Calculated properties

compound	system	functional	remark	result
amorphous oxide of In and Ga in the atomic ratio 1:5	O atom (bonded to 3 Ga; 3.05 Å from the defect) at interstitial H (charge -1; as H on metal; nearest metals Ga at 1.5 Å, Ga at 2.3 Å, Ga at 2.9 Å, Ga at 3.3 Å and In at 3.4 Å)	LAK on r2SCAN geometries	such values missed their lab check; a learned potential made the glass; usually not the lowest form at this charge	quadrupole coupling C_Q of ¹⁷O 4.26 MHz
non-crystalline In–Ga–Zn oxide with [In]:[Ga]:[Zn] = 1:1:2	O atom (neighbours Ga at 1.93 Å (which has 4 O), Zn at 1.97 Å (3 O), Zn at 1.99 Å (4 O), Zn at 2.05 Å (4 O); 2.57 Å from the defect) at an O vacancy holding one H (charge +1; as H on metal; the missing O was bonded to 2 In and 2 Zn; nearest metals Zn at 1.7 Å, In at 2.2 Å, In at 2.5 Å, Zn at 2.7 Å and Ga at 3.2 Å)	r2SCAN	such values missed their lab check; a learned potential made the glass	quadrupole coupling C_Q of ¹⁷O 2.72 MHz; field-gradient asymmetry η 0.40
amorphous oxide of In and Zn in the atomic ratio 5:1	O atom (bonded to 3 In and 1 Zn at 2.08 to 2.32 Å), quenched structure 7, no defects	LAK on r2SCAN geometries	such values missed their lab check; a learned potential made the glass	quadrupole coupling C_Q of ¹⁷O 1.61 MHz
non-crystalline In–Ga–Zn oxide with [In]:[Ga]:[Zn] = 1:4:1	O atom (bonded to 1 In and 2 Ga at 1.79 to 2.11 Å), quenched structure 3, no defects	LAK on r2SCAN geometries	such values missed their lab check; a learned potential made the glass	quadrupole coupling C_Q of ¹⁷O 3.99 MHz